Within r²SCAN, YNiZn2 (space group Cmcm) is found to have an elastic stiffness constant C11 of 130 GPa, an elastic stiffness constant C12 of 72.1 GPa, an elastic stiffness constant C13 of 105 GPa, an elastic stiffness constant C22 of 121 GPa, an elastic stiffness constant C23 of 56.9 GPa and an elastic stiffness constant C33 of 120 GPa. Hf2TaCo2 (space group Immm) was studied in r²SCAN, where its elastic stiffness constant C44 equals 37.2 GPa, its elastic stiffness constant C55 equals 45.0 GPa and its elastic stiffness constant C66 equals 49.1 GPa. Within r2SCAN+U, Mn3Cr2Sn(PO4)6 (space group P1) is found to have an elastic stiffness constant C44 of 42.6 GPa, an elastic stiffness constant C55 of 43.2 GPa, an elastic stiffness constant C66 of 44.8 GPa, an elastic stiffness constant C14 of -12.5 GPa, an elastic stiffness constant C15 of -10.6 GPa and an elastic stiffness constant C16 of -12.3 GPa. Within r²SCAN, ZrTaNb2Co2 (space group Fmm2) is found to have an elastic stiffness constant C44 of 41.5 GPa, an elastic stiffness constant C55 of 53.6 GPa and an elastic stiffness constant C66 of 52.5 GPa. Y6Mg23Cu (space group Fm-3m) was studied in r²SCAN, where its elastic stiffness constant C11 equals 57.2 GPa, its elastic stiffness constant C12 equals 36.5 GPa and its elastic stiffness constant C44 equals 30.9 GPa. Within r²SCAN, BaCo2Ge2 (space group Fddd) is found to have an elastic stiffness constant C11 of 100 GPa, an elastic stiffness constant C12 of 39.7 GPa, an elastic stiffness constant C13 of 62.3 GPa, an elastic stiffness constant C22 of 147 GPa, an elastic stiffness constant C23 of 60.2 GPa and an elastic stiffness constant C33 of 125 GPa. Within r²SCAN, La2AgInS5 (space group Cmc21) is found to have an elastic stiffness constant C44 of 22.1 GPa, an elastic stiffness constant C55 of 27.1 GPa and an elastic stiffness constant C66 of 26.8 GPa. Within r²SCAN, GaAl2CrS6 (space group C2/c) is found to have an elastic stiffness constant C11 of 136 GPa, an elastic stiffness constant C12 of 45.9 GPa, an elastic stiffness constant C13 of 53.3 GPa, an elastic stiffness constant C22 of 147 GPa, an elastic stiffness constant C23 of 62.2 GPa and an elastic stiffness constant C33 of 154 GPa. AgBi2InS5 (space group Cmc2_1) was studied in r²SCAN, where its elastic stiffness constant C44 equals 14.7 GPa, its elastic stiffness constant C55 equals 9.8 GPa and its elastic stiffness constant C66 equals 12.8 GPa. WMoMn4 (space group F-43m) was studied in r²SCAN, where its elastic stiffness constant C11 equals 260 GPa, its elastic stiffness constant C12 equals 66.8 GPa and its elastic stiffness constant C44 equals 95.3 GPa. Sc7CI12 (space group R3) was studied in r2SCAN+rVV10, where its elastic stiffness constant C11 equals 42.5 GPa, its elastic stiffness constant C12 equals 10.5 GPa, its elastic stiffness constant C13 equals 9.6 GPa, its elastic stiffness constant C33 equals 53.8 GPa, its elastic stiffness constant C44 equals 15.9 GPa and its elastic stiffness constant C14 equals -2.9 GPa. La5CSe4 (space group I4) was studied in r2SCAN+rVV10, where its elastic stiffness constant C16 equals -23.7 GPa. Within r²SCAN, Ni3CoSe4 (space group P-43m) is found to have an elastic stiffness constant C11 of 88.1 GPa, an elastic stiffness constant C12 of 34.3 GPa and an elastic stiffness constant C44 of 21.3 GPa. MoTeS (space group R3m) was studied in r2SCAN+rVV10, where its elastic stiffness constant C11 equals 176 GPa, its elastic stiffness constant C12 equals 42.8 GPa, its elastic stiffness constant C13 equals 15.7 GPa, its elastic stiffness constant C33 equals 50.5 GPa, its elastic stiffness constant C44 equals 20.0 GPa and its elastic stiffness constant C14 equals 4.9 GPa. cubic Rb2KFeF6 was studied in r2SCAN+U, where its elastic stiffness constant C11 equals 92.1 GPa, its elastic stiffness constant C12 equals 16.8 GPa and its elastic stiffness constant C44 equals 10.1 GPa. K2Cu3(SeO3)4 (space group P-1) was studied in r²SCAN, where its elastic stiffness constant C11 equals 123 GPa, its elastic stiffness constant C12 equals 18.8 GPa, its elastic stiffness constant C13 equals 17.5 GPa, its elastic stiffness constant C22 equals 35.1 GPa, its elastic stiffness constant C23 equals 6.1 GPa and its elastic stiffness constant C33 equals 55.4 GPa. Nb10Ga6C (space group P-31m) was studied in r²SCAN, where its elastic stiffness constant C11 equals 337 GPa, its elastic stiffness constant C12 equals 123 GPa, its elastic stiffness constant C13 equals 106 GPa, its elastic stiffness constant C33 equals 292 GPa, its elastic stiffness constant C44 equals 105 GPa and its elastic stiffness constant C15 equals 19.4 GPa. Within r²SCAN, Mg4Pd2PtAu (space group R-3m) is found to have an elastic stiffness constant C11 of 175 GPa, an elastic stiffness constant C12 of 83.8 GPa, an elastic stiffness constant C13 of 64.2 GPa, an elastic stiffness constant C33 of 194 GPa, an elastic stiffness constant C44 of 25.3 GPa and an elastic stiffness constant C14 of -28.0 GPa. Within r²SCAN, CrMn2Rh9 (space group P4/mmm) is found to have an elastic stiffness constant C11 of 340 GPa, an elastic stiffness constant C12 of 170 GPa, an elastic stiffness constant C13 of 167 GPa, an elastic stiffness constant C33 of 337 GPa, an elastic stiffness constant C44 of 163 GPa and an elastic stiffness constant C66 of 172 GPa. BaSnSeS (space group P6_3mc) was studied in r2SCAN+rVV10 (remark: elastically unstable), where its elastic stiffness constant C11 equals 43.7 GPa, its elastic stiffness constant C12 equals 46.7 GPa, its elastic stiffness constant C13 equals 19.0 GPa, its elastic stiffness constant C33 equals 56.5 GPa and its elastic stiffness constant C44 equals 8.5 GPa. Ga2AsSe4 (space group P4/nnc) was studied in r2SCAN+rVV10, where its elastic stiffness constant C11 equals 59.6 GPa, its elastic stiffness constant C12 equals 4.3 GPa, its elastic stiffness constant C13 equals 13.8 GPa, its elastic stiffness constant C33 equals 101 GPa, its elastic stiffness constant C44 equals 19.1 GPa and its elastic stiffness constant C66 equals 18.9 GPa. Within r²SCAN, VMoCoPt (space group Pmmm) is found to have an elastic stiffness constant C44 of 168 GPa, an elastic stiffness constant C55 of 169 GPa and an elastic stiffness constant C66 of 183 GPa. Within r²SCAN, Sr3Pd7Si2 (space group R-3m) is found to have an elastic stiffness constant C11 of 121 GPa, an elastic stiffness constant C12 of 58.4 GPa, an elastic stiffness constant C13 of 69.7 GPa, an elastic stiffness constant C33 of 160 GPa, an elastic stiffness constant C44 of 32.0 GPa and an elastic stiffness constant C14 of 8.5 GPa. Within r2SCAN+rVV10, C8H10 (space group P2_1/c) is found to have an elastic stiffness constant C46 of -0.3 GPa.